compound & functional & remark & activation barrier relative to the adsorbed reactant [eV] & transition-state energy referenced to the vapour-phase reactant [eV] \\
\hline
HCOOH(a) → HCOO(a) + H(a) on the Ru(0001) facet & rev-vdW-DF2 & this method missed its lab check & 0.31 & -0.53 \\
F atom transfer from adsorbed AlF$_{3}$ to the Al-terminated RuAl(100) surface, leaving AlF$_{2}$* & optB88-vdW//rev-vdW-DF2 & the same calculation in rev-vdW-DF2 missed its lab check & 1.04 & -1.75 \\